Computed values

PBEsol predicts that monoclinic Ti3Hf5C8 (space group C2/m) has a mean atomic volume of 12 Å3/atom.

r²SCAN gives Cr-site Cu (CuCr) in C11b AlCr2 (space group I4/mmm) (1 in every 18 substituted) an electronic density of states near the Fermi level (within about 0.4 eV) of 0.667 states/eV per atom.

HISS gives trigonal Ni2Co3Ir (11-20) (space group P3m1) (5.1 Å slab) (remark: doubtful: the run may have ended in a false, metastable or unconverged electronic or spin state) a magnetic moment of 1.5 μB/atom.

r²SCAN predicts that neutral P on the Be site (PBe) in orthorhombic BeSr2P2 (space group Cmc21) (simulation box of 30 atoms) has a calculated max. energy gap near E_F of 0.500 eV and a calculated HOMO-LUMO energy gap ΔE_HL of 0.000 eV.